First-principles data

Within the study of a defect (r2SCAN, against HSE06's band edges, with one trapped carrier's self-interaction removed), Ge_As in tetragonal diarsenic pentoxide is found to have a defect formation energy at mid-gap under the most favorable growth conditions of 1.50 eV.

Within DFT (r2SCAN), B₈ClNi₂₀ (space group P1̄, triclinic) (nonmagnetic calculation) is found to have a density ρ of 7.67 g/cc, a cohesive energy of the solid of 5.09 eV atom⁻¹ and a density of states at the Fermi level of 0.472 per eV per atom.

Within DFT (r2SCAN), In₇NiO₃₂V₈ (space group C2/m, monoclinic) (remark: the magnetic order is undecided) is found to have a max. atomic moment of 1.98 Bohr magnetons, a spontaneous magnetization of 0.05 T and an energy advantage of parallel spin alignment over the best alternative arrangement of 0.0 meV per magnetic atom.

Al₂Pd₅Pr (space group I4/mmm, tetragonal) was studied in DFT (r2SCAN) (remark: 4f moments left out), where its net magnetic moment μ equals 0.0 μB per atom.

B₈Pd₁₅Rh (space group Cm, monoclinic) was studied in DFT (r2SCAN), where its density ρ equals 9.77 g/cc, its energy above the lowest-energy combination of other phases equals 1 meV atom⁻¹, its cohesive energy of the solid equals 5.14 eV atom⁻¹ and its density of states at the Fermi level equals 0.27 per eV per atom.

Within DFT (r2SCAN), RbOCN (space group Ima2) is found to have a depth of the hole polaron level of 1.85 eV and a hole self-trapping energy of 0.79 eV.

Within DFT (r2SCAN), Fe₅Ge₂ (space group C2/m, monoclinic) is found to have an average energy of a set of vacancies of 0.56 eV.

Within DFT (r2SCAN), the (20-1) surface of Ag2Ga2TeSe3 (space group C2) is found to have a surface energy per unit area of 0.3 J/m^2.

Within HSE06+D3, Cd₄SeTe₃ (space group P4̄3m, cubic) is found to have a computed electronic band gap of 1.5 eV.

Within DFT (r2SCAN), AlGa₃Sb₄ (space group P4̄3m, cubic) is found to have a V/N of 29 Å³ per atom.

Cu on Cd's site in Cu2CdGeTeS3 (space group Cm) was studied in the study of a defect (r2SCAN, against HSE06's band edges), where its defect formation energy at mid-gap under the most favorable growth conditions equals 0.22 eV and its defect formation energy E_f (most stable site, EF at mid-gap, growth conditions favoring the defect) equals 0.22 eV.

The (001) surface of Sc₆SeTe₂ (space group Pnma, orthorhombic) was studied in r2SCAN+rVV10, where its vacuum work function equals 3.6 eV.

Within vdW-DF-cx, Bi₂Sn₂Te₅ (space group P3̄m1, trigonal) is found to have a V/N of 33 Å³ per atom.

chalcopyrite lithium aluminum ditelluride was studied in DFT (r2SCAN), where its minimum anti-site pair energy equals 1.35 eV.

Within DFT (r2SCAN), the (130) surface of Cu₄Si₂Y (space group Cmmm, orthorhombic) is found to have a surface energy per unit area of 1.5 J/m^2.

The (110) surface of Ag2InGaTe2Se2 (space group C2) was studied in r2SCAN+rVV10, where its electron affinity Eea calculated with a semilocal XC functional equals 4.63 eV and its semilocal IP equals 5.37 eV.